First-principles data

With r2SCAN with HSE06 band edges, we obtain for Ni on Be's site in Be2TeSe (space group I-42d) a ZPL (h⁺ capture at q = -1) of 1.73 eV, a structural relaxation energy after a defect of charge -1 captures a hole of 0.18 eV, an average phonon energy ⟨ħω⟩ for hole trapping at a defect of charge -1 of 46 meV, a lower-bound estimate of the Huang–Rhys parameter S for hole trapping in charge state -1 of 3.9, a classical barrier ΔEb for non-radiative hole capture in the -1 charge state of 3.31 eV and a PL peak position for radiative hole capture by the -1 charge state of 1.55 eV.

With r2SCAN with HSE06 band edges, we obtain for the Ni_Ta defect in double perovskite Sr2InTaO6 a ZPL (h⁺ capture at q = -3) of 3.04 eV, a structural relaxation energy after a defect of charge -3 captures a hole of 0.97 eV, an average phonon energy ⟨ħω⟩ for hole trapping at a defect of charge -3 of 61 meV, a lower-bound estimate of the Huang–Rhys parameter S for hole trapping in charge state -3 of 16.0, a classical barrier ΔEb for non-radiative hole capture in the -3 charge state of 1.11 eV and a PL peak position for radiative hole capture by the -3 charge state of 2.07 eV.

With r2SCAN with HSE06 band edges, we obtain for the N_O defect in BaPd(PO4)2 (space group C2/m) (crystallographic position 8j, x/a = 0.01, y/b = 0.26, z/c = 0.31) a ZPL (h⁺ capture at q = -1) of 2.44 eV, a structural relaxation energy after a defect of charge -1 captures a hole of 0.68 eV, an average phonon energy ⟨ħω⟩ for hole trapping at a defect of charge -1 of 76 meV, a lower-bound estimate of the Huang–Rhys parameter S for hole trapping in charge state -1 of 8.9, a classical barrier ΔEb for non-radiative hole capture in the -1 charge state of 1.14 eV and a PL peak position for radiative hole capture by the -1 charge state of 1.76 eV.

Calculations on the V_Te defect in Sc6TeO12 (space group R-3) with r2SCAN with HSE06 band edges (remark: further charges may be stable) yield a 0–0 transition energy for electron capture starting from charge state -5 of 2.51 eV, a dFC (electron capture, initial charge state -5) of 1.17 eV, a mean phonon energy of the q → q − 1 electron-capture transition with q = -5 of 57 meV, a lower bound on the HR factor for electron capture at charge -5 of 20.5, a configuration-coordinate crossing-point barrier for electron capture by the -5 charge state of 0.38 eV and a vertical emission energy for radiative electron capture by the -5 state of 1.34 eV.

With r2SCAN with HSE06 band edges, we obtain for titanium-site vanadium in TiGe2O6 (space group C2/c) a ZPL (h⁺ capture at q = 0) of 2.69 eV, a structural relaxation energy after a defect of charge 0 captures a hole of 1.09 eV, an average phonon energy ⟨ħω⟩ for hole trapping at a defect of charge 0 of 65 meV, a classical barrier ΔEb for non-radiative hole capture in the 0 charge state of 0.58 eV, a PL peak position for radiative hole capture by the 0 charge state of 1.60 eV and a spectral width of the emission at T = 300 K (h⁺ capture, initial q = 0) of 0.68 eV.

With r2SCAN+rVV10 with HSE06 band edges, we obtain for the V_Cd defect in zinc-blende cadmium selenide (space group F-43m) a 0–0 transition energy for electron capture starting from charge state -1 of 0.55 eV, a dFC (electron capture, initial charge state -1) of 0.51 eV, a mean phonon energy of the q → q − 1 electron-capture transition with q = -1 of 12 meV, a lower bound on the HR factor for electron capture at charge -1 of 42.0 and a configuration-coordinate crossing-point barrier for electron capture by the -1 charge state of 0.00 eV.

With r2SCAN with HSE06 band edges, we obtain for the O_i defect in PbTi3O7 (lead titanium oxide) (space group P21/m) (remark: further charges may be stable) a 0–0 transition energy for electron capture starting from charge state 0 of 1.69 eV, a dFC (electron capture, initial charge state 0) of 0.96 eV, a mean phonon energy of the q → q − 1 electron-capture transition with q = 0 of 55 meV, a lower bound on the HR factor for electron capture at charge 0 of 17.5, a configuration-coordinate crossing-point barrier for electron capture by the 0 charge state of 0.14 eV and a vertical emission energy for radiative electron capture by the 0 state of 0.73 eV.

Calculations on Mg on Ga's site in GaAl3O6 (space group P-1) with r2SCAN with HSE06 band edges (remark: further charges may be stable) yield a 0–0 transition energy for electron capture starting from charge state 0 of 4.08 eV, a dFC (electron capture, initial charge state 0) of 1.31 eV, a mean phonon energy of the q → q − 1 electron-capture transition with q = 0 of 73 meV, a lower bound on the HR factor for electron capture at charge 0 of 18.0, a configuration-coordinate crossing-point barrier for electron capture by the 0 charge state of 1.46 eV and a vertical emission energy for radiative electron capture by the 0 state of 2.76 eV.